First-principles data

r2SCAN meta-GGA gives U2Co3Si [P63/mmc] a K0 of 185 GPa.
r2SCAN meta-GGA predicts that TaCoSi [Pnma] has a K0 of 253 GPa.
r2SCAN meta-GGA predicts that Ta4As3Te [P-6m2] has a K0 of 170 GPa.
r2SCAN meta-GGA gives TaRu3 [Fm-3m] a K0 of 251 GPa.
r2SCAN+rVV10 predicts that KSi2O4Br [R-3m] has a K0 of 39 GPa.
r2SCAN meta-GGA predicts that MgPdAl2 [Cmcm] has a K0 of 96 GPa.
r2SCAN meta-GGA predicts that Pd2PbSn3 [P-4m2] has a K0 of 84 GPa.
r2SCAN meta-GGA predicts that CaNiGa2 [Cmcm] has a K0 of 67 GPa.
r2SCAN+rVV10 predicts that BaAg4TeSe2 [Cmcm] has a K0 of 54 GPa.
r2SCAN meta-GGA gives OsBeSi [I4mm] a K0 of 256 GPa.
r2SCAN meta-GGA predicts that Zr3Ta5V16 [P-43m] (no spin) has a K0 of 178 GPa.
r2SCAN meta-GGA gives CrB-type strontium monogermanide [Cmcm] a K0 of 42 GPa.